Calculated properties

* Na4Li2CdBr8 (I4/mmm): GGA-PBEsol (remark: doubtful: the cell and its end members may not have kept one structure) energy of mixing from Na6CdBr8 and Li6CdBr8 in the Fm-3m structure 19.09 meV/atom